First-principles data

Q: What does ωB97M-V/C-PCM//B3LYP-D4 with no outer waters give for [HfCl2(H2O)5]²⁺ + Cl⁻ = [HfCl3(H2O)4]⁺ + H2O in aqueous solution (remark: the same calculation in ωB97M-V/SMD missed its lab check)?
A: The log10 of the association constant at 25 °C is 12.4.

Q: What does r²SCAN-D4/SMD//B3LYP-D4 with no outer waters give for [Fe(H2O)6]³⁺ + C6H15NO3 ⇌ [Fe(C6H15NO3)(H2O)5]³⁺ + H2O in water (ligand, in any protonation state: triethanolamine) (remark: the same calculation in ωB97M-V/SMD missed its lab check; the method's mean absolute error on like measurements is 10.1 log units)?
A: The log10 of the association constant at 25 °C is 22.6.

Task: estimate the ωB97M-V/C-PCM//B3LYP-D4 with no outer waters result for the aqueous complexation reaction [V(H2O)6]³⁺ + C2H3O2⁻ = [V(C2H4O2)(OH)(H2O)4]²⁺ + H2O (ligand, in any protonation state: acetate) (remark: the same calculation in ωB97M-V/SMD missed its lab check).
Answer: log10 of the association constant at 25 °C 25.4

Q: What does ωB97M-V/C-PCM//B3LYP-D4 with no outer waters give for [Rh(NH3)(H2O)5]³⁺ + NH3 ⇌ [Rh(NH3)2(H2O)4]³⁺ + H2O in water (remark: the same calculation in ωB97M-V/SMD missed its lab check)?
A: The log10 of the association constant at 25 °C is 15.9.

Task: estimate the DLPNO-CCSD(T)/CBS//B3LYP-D4 plus ωB97M-V/SMD solvation with no outer waters result for the aqueous equilibrium [Au(C2H5NO2)(OH)(H2O)2]²⁺ + C2H4NO2⁻ ⇌ [Au(C2H4NO2)2]⁺ + 3 H2O (ligand, in any protonation state: glycinate) (remark: the same calculation in ωB97M-V/SMD missed its lab check; the method's mean absolute error on like measurements is 9.5 log units).
Answer: log10 of the association constant at 25 °C 38.8

Q: What does PBE0-D3(BJ)/SMD//B3LYP-D4 with no outer waters give for the aqueous equilibrium [HfF4(H2O)4] + F⁻ ⇌ [HfF5(H2O)2]⁻ + 2 H2O (remark: the same calculation in ωB97M-V/SMD missed its lab check; the method's mean absolute error on like measurements is 10.0 log units)?
A: The log10 of the association constant at 25 °C is 21.0.

Task: estimate the ωB97M-V/C-PCM//B3LYP-D4 with no outer waters result for the reaction of [Co(H2O)6]²⁺ with C6H8N3O2⁻ in water to give [Co(C6H8N3O2)(H2O)3]⁺ and 3 H2O (ligand, in any protonation state: L-histidinate) (remark: the same calculation in ωB97M-V/SMD missed its lab check).
Answer: log10 of the association constant at 25 °C 23.9

Task: estimate the LC-ωPBE-D3(BJ)/SMD//B3LYP-D4 with no outer waters result for [CeF2(H2O)6]⁺(aq) + F⁻(aq) ⇌ [CeF3(H2O)4](aq) + 2 H2O (remark: the same calculation in ωB97M-V/SMD missed its lab check; the method's mean absolute error on like measurements is 10.4 log units).
Answer: log10 of the association constant at 25 °C 13.0

Q: What does LC-ωPBE-D3(BJ)/SMD//B3LYP-D4 with no outer waters give for the reaction of [Ga(C5H7O2)(H2O)4]²⁺ with C5H7O2⁻ in water to give [Ga(C5H7O2)2(H2O)2]⁺ and 2 H2O (ligand, in any protonation state: acetylacetonate) (remark: the same calculation in ωB97M-V/SMD missed its lab check; the method's mean absolute error on like measurements is 10.4 log units)?
A: The log10 of the association constant at 25 °C is 21.1.

Q: What does ωB97M-V/C-PCM//B3LYP-D4 with no outer waters give for aqueous complex formation ([Co(H2O)6]^2+ + C10H8N2 = [Co(C10H8N2)(H2O)4]^2+ + 2 H2O) (ligand, in any protonation state: 2,2′-bipyridine) (remark: the same calculation in ωB97M-V/SMD missed its lab check)?
A: The log10 of the association constant at 25 °C is 11.3.

Q: What does ωB97M-V/SMD//B3LYP-D4 with no outer waters give for the aqueous equilibrium [Zn(C5H7O2)(H2O)4]⁺ + C5H7O2⁻ ⇌ [Zn(C5H7O2)2(H2O)2] + 2 H2O (ligand, in any protonation state: acetylacetonate) (remark: this method missed its lab check; the method's mean absolute error on like measurements is 9.3 log units)?
A: The log10 of the association constant at 25 °C is 11.5 and the Δ_rG° at 25 °C is -65.4 kJ mol⁻¹.

Q: What does DLPNO-CCSD(T)/CBS//B3LYP-D4 plus ωB97M-V/SMD solvation with no outer waters give for [Ru(H2O)6]²⁺ + Br⁻ = [RuBr(H2O)5]⁺ + H2O in aqueous solution (remark: the same calculation in ωB97M-V/SMD missed its lab check; the method's mean absolute error on like measurements is 9.5 log units)?
A: The log10 of the association constant at 25 °C is 9.8.